Crystal & System & Theory & Remark & Ir-O distance in the transition state (breaking bond) [Å] & O-H distance in the transition state (forming bond) [Å] & Magnitude of the transition state's imaginary frequency (rigid slab) [cm-1] & Net Bader charge on the adsorbate in the transition state [e] & Zero-point correction to the forward barrier [eV] \\
\hline
elementary step Ir(acac)2* + H* → Ir(acac)* + acacH* over Ir(100) & Hacac: acetylacetone (enol), acac: acetylacetonate & rev-vdW-DF2 & the saddle is only one stage's, and another may be higher; the barrier may be far too high, as the path may not begin at the reactant's lowest pose; DFT didn't follow the whole path; the saddle is mainly another motion than the bond's breaking & 2.07 & 0.99 & 10 & 0.01 & 0.17 \\